Au5AgSb (P4/mmm), neutral Au_Ag center, 28-atom cell, from the pure elements | DFT (r2SCAN) | E_f 0.2 eV
Mg8In (I4/mmm), neutral Mg vacancy (next to 1 In and 11 Mg), 27-atom cell, Mg-rich | r²SCAN+SOC (remark: doubtful: it includes the strain energy of another functional's geometry) | E_f 0.9 eV
Al2S2Se (I41md), neutral Se-on-S antisite, 40-atom cell, from the pure elements | DFT (LDA) (remark: doubtful: it includes the strain energy of another functional's geometry) | E_f 0.6 eV
RhIn2S4 (Imma), neutral V_In center (4-fold site), 28-atom cell, from the pure elements | PET-MAD-S 1.6 (machine-learned potential) | E_f 0.4 eV
SrInGeH (P3m1), neutral V_Sr center, 36-atom cell, from the pure elements | r²SCAN+D3(BJ)-ATM (remark: doubtful: it includes the strain energy of another functional's geometry) | E_f 4.2 eV
ZrCuGaS3 (Cmcm), neutral S_Cu center, 36-atom cell, from the pure elements | DFT (r2SCAN) | E_f 1.7 eV
Pb2SnSeTe2 (P1), neutral V_Te center (site 2 of 4), 24-atom cell, from the pure elements | optB88-vdW (remark: doubtful: it includes the strain energy of another functional's geometry) | E_f 1.8 eV
Cr4GeSe8 (F-43m), neutral V_Cr center, 26-atom cell, from the pure elements | hybrid DFT (HSE06) (remark: doubtful: it includes the strain energy of another functional's geometry) | E_f 3.7 eV
YZrZn4 (F-43m), neutral V_Zn center, 24-atom cell, from the pure elements | DFT (LDA) (remark: doubtful: it includes the strain energy of another functional's geometry) | E_f 1.8 eV
In3BN4 (P-43m), neutral H_i center, 64-atom cell, from the pure elements | r²SCAN+SOC (remark: doubtful: it includes the strain energy of another functional's geometry) | E_f -0.5 eV
NbSn3S8, neutral V_Sn center (site 2 of 2) in a sheet, 36-atom cell, from the pure elements | hybrid DFT (HSE06) (remark: doubtful: it includes the strain energy of another functional's geometry) | E_f 4.5 eV
Zn3GaAlN4 (Cc), neutral V_N center (site 1 of 4), 36-atom cell, from the pure elements | DFT (PBEsol) | E_f 2.5 eV